Simulation summary

bare Ru(0001), reaction [C5H6O2]H* + Ru(EtCp)(dmpd) → [C5H6O2]Ru(EtCp)* + Hdmpd (Ru(EtCp)(dmpd) = (2,4-dimethylpentadienyl)(ethylcyclopentadienyl)ruthenium) at a full inhibitor layer of acetylacetone (enol) (bound by Hacac → C5H7O2* + ½ H2; 2.5 per nm²), less one molecule per cell,, 1.57 nm² cell, gas at 10 Pa by transition-state theory on r²SCAN+rVV10 (remark: not checked against measurements; the product can fall back, so it assumes a further step that takes 1 s; with estimated vibrations) => lg(r$_{net}$ / s⁻¹) per site, competing pathways excluded, T = 150 °C -18.7, lg(r$_{net}$ / s⁻¹) per site, competing pathways excluded, T = 250 °C -17.4, lg(r$_{net}$ / s⁻¹) per site, competing pathways excluded, T = 350 °C -14.7
amorphous HfO2 with 6.7 OH per nm², reaction [C6H13S]* + Hf(NMe2)4 → NMe2* + [C6H13S]Hf(NMe2)3 (Hf(NMe2)4 = tetrakis(dimethylamido)hafnium) at a full inhibitor layer of hexanethiol (bound by HexSH + OH* → C6H13S* + H2O; 4.2 per nm²), less one molecule per cell,, 1.19 nm² cell, gas at 10 Pa by transition-state theory on HSE06-D3(BJ)//r²SCAN+rVV10 (remark: not checked against measurements; from a constrained structure, not a true saddle; in the adsorbed product the ligand only bridges to the surface; one patch of a glass that a learned potential made; the constraint may raise the top; the separated products may be too high; with estimated vibrations) => lg(r$_{net}$ / s⁻¹) per site, competing pathways excluded, T = 150 °C -10.4, lg(r$_{net}$ / s⁻¹) per site, competing pathways excluded, T = 250 °C -9.5, lg(r$_{net}$ / s⁻¹) per site, competing pathways excluded, T = 350 °C -8.9
α-cristobalite SiO$_{2}$(101) with a surface NH$_{2}$ density of 4.9 nm⁻², reaction BuSH → SBu* + H* (by S-H scission, opening one of the surface's Si-O bonds; BuSH = butanethiol), 1.63 nm² supercell, gas pressure 10 Pa by transition-state theory on ωB97M-V//r²SCAN+rVV10 (remark: r2SCAN+rVV10 missed its lab check on sticking probabilities; the product can fall back, so it assumes a further step that takes 1 s; the slab has a lower form; the surface is metastable, as it has a lower form; with estimated vibrations) => lg(r$_{net}$ / s⁻¹) per site, competing pathways excluded, T = 150 °C -30.3, lg(r$_{net}$ / s⁻¹) per site, competing pathways excluded, T = 250 °C -27.5, lg(r$_{net}$ / s⁻¹) per site, competing pathways excluded, T = 350 °C -25.5, lg(r$_{net}$ / s⁻¹) per site, competing pathways excluded, T = 450 °C -24.1
β-Si$_{3}$N$_{4}$(0001) with 6.0 OH/nm² and 6.0 NH/nm², reaction O-H* + HfCl4 → O-HfCl3* + HCl at a full inhibitor layer of bis(dimethylamino)dimethylsilane (bound by SiMe2(NMe2)2 + H* → SiC4H12N* + C2H7N; 2.0 per nm²), less one molecule per cell,, 1.50 nm² supercell, gas pressure 10 Pa by transition-state theory on HSE06-D3(BJ)//r²SCAN+rVV10 (remark: not checked against measurements; from a constrained structure, not a true saddle; the slab has a lower form; with estimated vibrations) => lg(r$_{net}$ / s⁻¹) per site, competing pathways excluded, T = 150 °C -5.6, lg(r$_{net}$ / s⁻¹) per site, competing pathways excluded, T = 250 °C -2.0, lg(r$_{net}$ / s⁻¹) per site, competing pathways excluded, T = 350 °C 0.4
non-crystalline Al$_{2}$O$_{3}$ with 7.2 surface OH groups per square nanometer, reaction W(CO)6 → W(CO)5* + CO at a full inhibitor layer of (dimethylamino)trimethylsilane (bound by SiMe3(NMe2) + H* → SiC3H9* + C2H7N; 2.7 per nm²), less one molecule per cell,, 1.11 nm² supercell, gas pressure 10 Pa by transition-state theory on ωB97M-V//r²SCAN+rVV10 (remark: not checked against measurements; one patch of a glass that a learned potential made; the slab has a lower form; with estimated vibrations) => lg(r$_{net}$ / s⁻¹) per site, competing pathways excluded, T = 150 °C -10.9, lg(r$_{net}$ / s⁻¹) per site, competing pathways excluded, T = 250 °C -9.1, lg(r$_{net}$ / s⁻¹) per site, competing pathways excluded, T = 350 °C -7.9
bare W(110), reaction Mo(CO)6 → Mo(CO)5* + CO* at a full inhibitor layer of butanal (bound by butanal → C4H7O* + ½ H2; 4.0 per nm²), 1.48 nm² cell, gas at 10 Pa by transition-state theory on optB88-vdW//r²SCAN+rVV10 (remark: not checked against measurements; from a constrained structure, not a true saddle; the inhibitors move aside, over an unknown barrier; the product can fall back, so it assumes a further step that takes 1 s; with estimated vibrations) => lg(r$_{net}$ / s⁻¹) per site, competing pathways excluded, T = 150 °C -12.7, lg(r$_{net}$ / s⁻¹) per site, competing pathways excluded, T = 250 °C -11.0, lg(r$_{net}$ / s⁻¹) per site, competing pathways excluded, T = 350 °C -11.2
clean (100) surface of TiN, reaction Mo(NMe2)4 → C8H23MoN4* + H* (by C-H scission, on the surface's metal atoms; Mo(NMe2)4 = tetrakis(dimethylamido)molybdenum) at a full inhibitor layer of butanethiol (bound by BuSH → C4H9S* + ½ H2; 5.6 per nm²), 1.78 nm² supercell, gas pressure 10 Pa by transition-state theory on r²SCAN+rVV10 (remark: not checked against measurements; from a constrained structure, not a true saddle; its electronic state is in doubt; the final products' energy is unknown; the reference layer relaxed to a lower form; with estimated vibrations) => lg(r$_{net}$ / s⁻¹) per site, competing pathways excluded, T = 150 °C -73.6, lg(r$_{net}$ / s⁻¹) per site, competing pathways excluded, T = 250 °C -60.8, lg(r$_{net}$ / s⁻¹) per site, competing pathways excluded, T = 350 °C -52.1
bare Cu(111), reaction Ru(EtCp)2 → C14H17Ru* + H* (by C-H scission; Ru(EtCp)2 = bis(ethylcyclopentadienyl)ruthenium) at a full inhibitor layer of pyrrole (bound by pyrrole → C4H4N* + ½ H2; 4.0 per nm²), 1.48 nm² cell, gas at 10 Pa by transition-state theory on r²SCAN+rVV10 (remark: not checked against measurements; a product has no bond to the surface, and might desorb; assumes that the H is carried off; with estimated vibrations) => lg(r$_{net}$ / s⁻¹) per site, competing pathways excluded, T = 150 °C -11.1, lg(r$_{net}$ / s⁻¹) per site, competing pathways excluded, T = 250 °C -9.1, lg(r$_{net}$ / s⁻¹) per site, competing pathways excluded, T = 350 °C -7.7